Nb$_2$N (diniobium nitride) (space group P$\bar{3}$1m), Cl bound to the N vacancy, most stable of the inequivalent N sites, Cl next to 6 Nb, N vacancy formation counted, Cl source HCl → H$_2$, removed N referenced to pure N; r2SCAN+rVV10 on rescaled r2SCAN geometries (remark: not checked against measurements); E$_{sol}$ (no ZPE) 6.02 eV; solution energy including r2SCAN zero-point energy 6.04 eV
monoclinic hafnium oxide (space group P2$_1$/c), Al–Cu complex (Al$_{\mathrm{Hf}}$–Cu$_{\mathrm{i}}$), charge +3, spin 1/2, about C1 symmetry, nucleus: Hf with 7 O at 2.01 to 2.31 Å, 2.14 Å from the atom with the most spin; HSE06; N↑ − N↓ in the atom's Voronoi cell -0.013 electrons; net s-electron spin within the atom's projector augmented-wave sphere -0.001 electrons; p-orbital spin population in the atom's PAW sphere -0.001 electrons; integrated d spin density inside the atomic PAW sphere -0.012 electrons
amorphous Si2N2O with 1.7 NH2, 3.4 OH and 3.4 NH per nm², etch step (*NH)(*O)SiF2 + HF(g) → (*NH)SiF3 + *OH (HF breaking the Si-O back bond; once the site has reacted with 1 HF), at the Si that starts bonded to F at 1.58, F at 1.60, O at 1.62 and N at 1.68 Å, whose 1.62 Å bond breaks, 1.18 nm² cell; HSE06-D3(BJ)//r2SCAN+rVV10 (remark: not checked against measurements; its edge-sharing tetrahedra may be unusually reactive; one patch of a glass that a learned potential made; one site of one small amorphous model; the surface is metastable, as it has a lower form); energy of reaction (infinitely separated reactants to product) -0.13 eV
single aluminum adatom at a close-packed step of V(110); RPBE; step-foot site energy referenced to the terrace -0.784 eV